Simulation summary

PdZr (space group P4/nmm, tetragonal) / HSE / density of states within about 0.2 eV of the Fermi level: 0.530 states/eV per atom / shear modulus (Hill average): 53.27 GPa / Young's modulus (Hill average): 140.8 GPa / elastic constant C11: 174.0 GPa / elastic constant C12: 122.1 GPa / elastic constant C13: 99.04 GPa
3R-TaSe2 (space group R3m), +1.5% shear strain between [1-100] and [11-20] / rev-vdW-DF2 / density of states within about 0.2 eV of the Fermi level: 0.816 states/eV per atom / mean Fermi velocity: 2.585 10⁵ m/s / energy relative to the unstrained cell: 0.873 meV/atom / shear stress: 0.806 GPa
ZrNbCN (space group P4/mmm) / BEEF-vdW / density of states within about 0.2 eV of the Fermi level: 0.386 states/eV per atom / mean Fermi velocity: 7.358 10⁵ m/s
Pd4Ta (space group I4/m, tetragonal) / PBEsol+SOC / density of states within about 0.2 eV of the Fermi level: 0.801 states/eV per atom
FeGaMnNi (space group F-43m, cubic) / GGA-PBEsol / density of states within about 0.2 eV of the Fermi level: 0.624 states/eV per atom / mean Fermi velocity: 1.602 10⁵ m/s / spin polarisation near the Fermi level: 83.79 % / largest spin moment on one atom: 2.722 μB
B6GaMn2 (space group R-3m, rhombohedral) / HSE / density of states within about 0.2 eV of the Fermi level: 0.171 states/eV per atom / spin polarisation near the Fermi level: 14.17 % / largest spin moment on one atom: 4.069 μB
AgMg3Zn2 (space group Amm2) / LDA / density of states within about 0.2 eV of the Fermi level: 0.230 states/eV per atom
Hf2NTi (space group Immm, orthorhombic) / LDA / density of states within about 0.2 eV of the Fermi level: 0.649 states/eV per atom / mean Fermi velocity: 3.216 10⁵ m/s
B20 AlPt, +2.25% [110]/[001] shear strain / HSE / density of states within about 0.2 eV of the Fermi level: 0.154 states/eV per atom / energy relative to the unstrained cell: 1.915 meV/atom / shear stress: 1.924 GPa
RhTi2Zr (space group P4/mmm, tetragonal) / LDA / density of states within about 0.2 eV of the Fermi level: 1.119 states/eV per atom / mean Fermi velocity: 2.750 10⁵ m/s
Cu2HgPbSe2Te2 (space group Fmm2, orthorhombic) / GGA-PBEsol / density of states within about 0.2 eV of the Fermi level: 0.325 states/eV per atom / shear modulus (Hill average): 15.67 GPa / Young's modulus (Hill average): 42.80 GPa / Poisson's ratio (Hill average): 0.366 / longitudinal speed of sound in a polycrystal: 3.220 km/s / transverse speed of sound in a polycrystal: 1.481 km/s
AgCu5 (space group P4/mmm, tetragonal), at 5 GPa / GGA-PBEsol / density of states within about 0.2 eV of the Fermi level: 0.294 states/eV per atom